First-principles data

Task: estimate the r2SCAN+rVV10 with HSE06 band edges result for antisite arsenic on the aluminum sublattice in monoclinic potassium aluminum arsenide (K3Al2As3) in P2_1/m, no. 11 (under the most favorable growth conditions for the defect) (remark: further charges may be stable).
Answer: formation energy ΔEf with the Fermi level at the center of the bandgap 1.32 eV

Q: What does r2SCAN meta-GGA give for a random alloy of Fe0.75La0.25Pd3 in Pm-3m?
A: The mean absolute spin magnetic moment within Fe atomic spheres is 3.61 Bohr magnetons and the mean absolute spin magnetic moment within Pd atomic spheres is 0.25 Bohr magnetons.

Task: estimate the r2SCAN meta-GGA result for the (100) surface of MnN in F-43m (ending in Mn over N and, on the other side, ending in N over Mn).
Answer: surface energy γ̄ (mean of top and bottom surfaces) 2.15 J/m2 and average tensile surface stress (τ11 + τ22)/2 0.4 N/m

Q: What does HSE06 hybrid DFT give for the (100) surface plane of tetragonal calcium palladium fluoride (CaPdF4) in I4/mcm, no. 140 (top layer 2 F, then CaPd, from the bulk band edges)?
A: The ionization potential is 8.11 eV.